Computed values

Task: estimate the HSE06 on r²SCAN geometries result for an O atom (bonded to 2 Ga and 1 Zn at 1.84 to 2.05 Å) in amorphous InGaZnO4 quenched at 3 K/ps (defect-free, quenched sample 4) (remark: such values missed their lab check; a learned potential made the glass).
Answer: ¹⁷O NMR quadrupolar coupling parameter C_Q 5.23 MHz

Q: What does HSE06 on r²SCAN geometries give for an O atom (bonded to 4 Zn; 2.49 Å from the defect) at an O vacancy holding two H (charge +2; as one H on metal and a hydroxyl; the missing O was bonded to 1 In and 3 Zn; nearest metals Zn at 2.0 Å, Zn at 2.0 Å, In at 2.1 Å, Zn at 2.4 Å and Zn at 3.6 Å) in amorphous mixed oxide of indium, gallium and zinc in the atomic proportions 1:1:2 (remark: such values missed their lab check; a learned potential made the glass)?
A: The ¹⁷O NMR quadrupolar coupling parameter C_Q is 1.79 MHz.

Q: What does HSE06 on r²SCAN geometries give for an O atom (bonded to 2 In and 1 Zn; 3.28 Å from the defect) at an O vacancy holding two H (charge +2; as one H on metal and a hydroxyl; the missing O was bonded to 3 In and 1 Zn; nearest metals Zn at 1.9 Å, In at 2.2 Å, In at 2.2 Å, In at 2.7 Å and Zn at 3.3 Å) in amorphous In-Zn oxide (In:Zn = 1:1) (remark: such values missed their lab check; a learned potential made the glass; the structure isn't a minimum in HSE06)?
A: The ¹⁷O NMR quadrupolar coupling parameter C_Q is 4.56 MHz.

Task: estimate the DFT (r2SCAN) result for an O atom (bonded to 2 In, 1 Ga and 1 Zn at 1.96 to 2.19 Å) in amorphous mixed oxide of indium, gallium and zinc in the atomic proportions 2:1:1 (defect-free, quenched sample 2) (remark: such values missed their lab check; a learned potential made the glass).
Answer: ¹⁷O NMR quadrupolar coupling parameter C_Q -2.01 MHz and electric field gradient asymmetry parameter 0.31

Q: What does LAK on r²SCAN geometries give for an O atom (bonded to 3 Ga; 2.65 Å from the defect) at interstitial H (charge +1; as a hydroxyl; nearest metals Ga at 2.3 Å, Ga at 2.3 Å, Ga at 2.5 Å, Ga at 2.9 Å and In at 3.2 Å) in amorphous In-Ga oxide (In:Ga = 1:1) (remark: such values missed their lab check; a learned potential made the glass)?
A: The ¹⁷O NMR quadrupolar coupling parameter C_Q is 5.26 MHz.

Task: estimate the DFT (r2SCAN) result for an O atom (bonded to 3 In; 3.92 Å from the defect) at an O vacancy (charge +2; the missing O was bonded to 1 In and 2 Ga; nearest metals Ga at 2.1 Å, In at 2.3 Å, Ga at 2.8 Å, In at 3.4 Å and Ga at 3.4 Å) in amorphous oxide of In and Ga in the atomic ratio 3:1 (remark: such values missed their lab check; a learned potential made the glass; includes a lasting rearrangement of the glass).
Answer: ¹⁷O NMR quadrupolar coupling parameter C_Q 5.69 MHz and electric field gradient asymmetry parameter 0.37

Task: estimate the DFT (r2SCAN) result for an O atom (bonded to 4 In; 3.16 Å from the defect) at interstitial H (charge +1; as a hydroxyl; nearest metals Ga at 2.3 Å, Ga at 2.5 Å, Zn at 2.7 Å, Ga at 3.3 Å and In at 3.3 Å) in amorphous In-Ga-Zn oxide (In:Ga:Zn = 2:1:2) (remark: such values missed their lab check; a learned potential made the glass; includes a lasting rearrangement of the glass).
Answer: ¹⁷O NMR quadrupolar coupling parameter C_Q -1.17 MHz and electric field gradient asymmetry parameter 0.86

Q: What does LAK on r²SCAN geometries give for an O atom (bonded to 3 Ga at 1.84 to 1.90 Å) in amorphous oxide of Ga and Zn in the atomic ratio 1:1 (defect-free, quenched sample 1) (remark: such values missed their lab check; a learned potential made the glass)?
A: The ¹⁷O NMR quadrupolar coupling parameter C_Q is 5.91 MHz.

Q: What does r²SCAN with semicore states give for an O atom (bonded to 2 In and 2 Zn at 2.04 to 2.15 Å) in amorphous mixed oxide of indium, gallium and zinc in the atomic proportions 2:2:1 (defect-free, quenched sample 5) (remark: such values missed their lab check; a learned potential made the glass)?
A: The ¹⁷O NMR quadrupolar coupling parameter C_Q is 4.04 MHz.

Q: What does DFT (r2SCAN) give for an O atom (bonded to 3 In; 3.98 Å from the defect) at an O vacancy holding one H (charge -1; as H on metal; the missing O was bonded to 2 In and 1 Ga; nearest metals Ga at 1.9 Å, In at 2.2 Å, In at 2.5 Å, In at 3.5 Å and In at 3.7 Å) in amorphous In-Ga-Zn oxide (In:Ga:Zn = 3:1:1) (remark: such values missed their lab check; a learned potential made the glass; it may ionize in a larger cell; metals trap two of the electrons, and in HSE06 such forms are almost never as stable as charge +1)?
A: The ¹⁷O NMR quadrupolar coupling parameter C_Q is -2.74 MHz and the electric field gradient asymmetry parameter is 0.66.

Q: What does HSE06 on r²SCAN geometries give for an O atom (bonded to 1 In and 3 Zn; 3.86 Å from the defect) at interstitial H (charge +1; as a hydroxyl; nearest metals In at 2.5 Å, In at 2.7 Å, In at 2.7 Å, Zn at 2.8 Å and Zn at 3.0 Å) in amorphous mixed oxide of indium, gallium and zinc in the atomic proportions 5:1:6 (remark: such values missed their lab check; a learned potential made the glass)?
A: The ¹⁷O NMR quadrupolar coupling parameter C_Q is 3.05 MHz.

Q: What does DFT (r2SCAN) give for an O atom (bonded to 3 In and 1 Ga; 2.98 Å from the defect) at an O vacancy (charge 0; the missing O was bonded to 1 In and 2 Ga; nearest metals Ga at 1.5 Å, In at 1.7 Å, Ga at 2.9 Å, In at 3.0 Å and Zn at 3.2 Å) in amorphous mixed oxide of indium, gallium and zinc in the atomic proportions 4:2:3 (remark: such values missed their lab check; a learned potential made the glass)?
A: The ¹⁷O NMR quadrupolar coupling parameter C_Q is 1.58 MHz and the electric field gradient asymmetry parameter is 0.74.

Q: What does HSE06 on r²SCAN geometries give for an O atom (bonded to 1 In and 2 Ga; 2.36 Å from the defect) at interstitial H (charge -1; as a hydroxyl; nearest metals Zn at 2.4 Å, Zn at 2.4 Å, Ga at 3.1 Å, In at 3.4 Å and Ga at 3.4 Å) in amorphous mixed oxide of indium, gallium and zinc in the atomic proportions 1:1:4 (remark: such values missed their lab check; a learned potential made the glass; metals trap two of the electrons, and in HSE06 such forms are almost never as stable as charge +1)?
A: The ¹⁷O NMR quadrupolar coupling parameter C_Q is 4.56 MHz.

Task: estimate the HSE06 on r²SCAN geometries result for an O atom (bonded to 2 Ga and 1 Zn; 3.32 Å from the defect) at an O vacancy (charge 0; the missing O was bonded to 3 Ga; nearest metals Ga at 1.5 Å, Ga at 1.7 Å, Ga at 2.3 Å, Ga at 3.1 Å and Zn at 3.1 Å) in amorphous mixed oxide of indium, gallium and zinc in the atomic proportions 1:4:1 (remark: such values missed their lab check; a learned potential made the glass).
Answer: ¹⁷O NMR quadrupolar coupling parameter C_Q 5.65 MHz

Q: What does DFT (r2SCAN) give for an O atom (bonded to 4 In; 2.54 Å from the defect) at an O vacancy (charge +2; the missing O was bonded to 3 In and 1 Zn; nearest metals In at 2.3 Å, In at 2.3 Å, Zn at 2.6 Å, In at 2.6 Å and In at 3.7 Å) in amorphous In-Ga-Zn oxide (In:Ga:Zn = 5:1:3) (remark: such values missed their lab check; a learned potential made the glass)?
A: The ¹⁷O NMR quadrupolar coupling parameter C_Q is 2.82 MHz and the electric field gradient asymmetry parameter is 0.85.

Task: estimate the LAK on r²SCAN geometries result for an O atom (bonded to 2 In and 2 Ga; 2.61 Å from the defect) at interstitial H (charge -1; as a hydroxyl; nearest metals Zn at 2.3 Å, Ga at 2.5 Å, In at 2.7 Å, In at 2.7 Å and In at 2.7 Å) in amorphous In-Ga-Zn oxide (In:Ga:Zn = 3:2:1) (remark: such values missed their lab check; a learned potential made the glass; it may ionize in a larger cell; metals trap two of the electrons, and in HSE06 such forms are almost never as stable as charge +1; includes a lasting rearrangement of the glass).
Answer: ¹⁷O NMR quadrupolar coupling parameter C_Q 3.44 MHz

Task: estimate the DFT (r2SCAN) result for an O atom (bonded to 1 In and 3 Zn; 2.83 Å from the defect) at an O vacancy (charge +2; the missing O was bonded to 4 Zn; nearest metals Zn at 1.7 Å, Zn at 2.1 Å, Zn at 2.9 Å, Zn at 2.9 Å and Zn at 3.0 Å) in amorphous oxide of In and Zn in the atomic ratio 1:5 (remark: such values missed their lab check; a learned potential made the glass).
Answer: ¹⁷O NMR quadrupolar coupling parameter C_Q 4.03 MHz and electric field gradient asymmetry parameter 0.89

Q: What does LAK on r²SCAN geometries give for an O atom (bonded to 3 Ga; 3.21 Å from the defect) at interstitial H (charge -1; as a hydroxyl; nearest metals Ga at 2.4 Å, Ga at 2.5 Å, Ga at 2.5 Å, Ga at 2.6 Å and Ga at 2.9 Å) in amorphous Ga2O3 (remark: such values missed their lab check; a learned potential made the glass; metals trap two of the electrons, and in HSE06 such forms are almost never as stable as charge +1)?
A: The ¹⁷O NMR quadrupolar coupling parameter C_Q is 4.67 MHz.

Task: estimate the DFT (r2SCAN) result for an O atom (bonded to 1 Ga and 2 Zn; 3.14 Å from the defect) at an O vacancy (charge +2; the missing O was bonded to 1 Ga and 3 Zn; nearest metals Ga at 2.1 Å, Zn at 2.4 Å, Zn at 2.4 Å, Zn at 2.6 Å and Zn at 2.9 Å) in amorphous mixed oxide of indium, gallium and zinc in the atomic proportions 1:3:6 (remark: such values missed their lab check; a learned potential made the glass; includes a lasting rearrangement of the glass).
Answer: ¹⁷O NMR quadrupolar coupling parameter C_Q 4.97 MHz and electric field gradient asymmetry parameter 0.39

Task: estimate the LAK on r²SCAN geometries result for an O atom (bonded to 2 In and 1 Ga; 3.74 Å from the defect) at an O vacancy (charge +2; the missing O was bonded to 1 In and 2 Ga; nearest metals Ga at 2.3 Å, Ga at 2.4 Å, In at 2.4 Å, Ga at 3.1 Å and Ga at 3.1 Å) in amorphous oxide of In and Ga in the atomic ratio 2:1 (remark: such values missed their lab check; a learned potential made the glass; the structure isn't a minimum in HSE06; includes a lasting rearrangement of the glass).
Answer: ¹⁷O NMR quadrupolar coupling parameter C_Q 2.96 MHz

Task: estimate the HSE06 on r²SCAN geometries result for an O atom (bonded to 4 In at 2.13 to 2.44 Å) in amorphous mixed oxide of indium, gallium and zinc in the atomic proportions 10:1:1 (defect-free, quenched sample 1) (remark: such values missed their lab check; a learned potential made the glass).
Answer: ¹⁷O NMR quadrupolar coupling parameter C_Q 1.79 MHz

Task: estimate the HSE06 on r²SCAN geometries result for an O atom (bonded to 2 In and 1 Ga; 3.87 Å from the defect) at an O vacancy (charge +2; the missing O was bonded to 4 In; nearest metals In at 2.2 Å, In at 2.2 Å, In at 2.7 Å, In at 3.4 Å and In at 3.7 Å) in amorphous In-Ga-Zn oxide (In:Ga:Zn = 4:1:1) (remark: such values missed their lab check; a learned potential made the glass; includes a lasting rearrangement of the glass).
Answer: ¹⁷O NMR quadrupolar coupling parameter C_Q 4.32 MHz

Q: What does HSE06 on r²SCAN geometries give for an O atom (bonded to 3 Ga at 1.84 to 1.95 Å) in amorphous mixed oxide of indium, gallium and zinc in the atomic proportions 2:3:1 (defect-free, quenched sample 2) (remark: such values missed their lab check; a learned potential made the glass)?
A: The ¹⁷O NMR quadrupolar coupling parameter C_Q is 6.28 MHz.

Task: estimate the LAK on r²SCAN geometries result for an O atom (of a hydroxyl; neighbours In at 2.29 Å (which has 6 O), In at 2.32 Å (5 O), In at 2.37 Å (4 O); H at 0.977 Å; 0.98 Å from the defect) at interstitial H (charge -1; as a hydroxyl; nearest metals In at 2.7 Å, In at 2.8 Å, In at 2.8 Å, Ga at 2.9 Å and Zn at 3.3 Å) in amorphous mixed oxide of indium, gallium and zinc in the atomic proportions 3:1:2 (remark: such values missed their lab check; a learned potential made the glass; it may ionize in a larger cell; metals trap two of the electrons, and in HSE06 such forms are almost never as stable as charge +1).
Answer: ¹⁷O NMR quadrupolar coupling parameter C_Q -6.09 MHz and electric field gradient asymmetry parameter 0.19